Computed values

PbHgSe$_{2}$, 2D form
functional: GLLB-SC
hole mass (harmonic mean over directions): 0.122 m_e

Ta6AlSiC4 (P-6m2)
functional: MACE-MPA-0 (machine-learned potential)
remark: without LO-TO splitting
highest zone-center phonon frequency: 579 cm⁻¹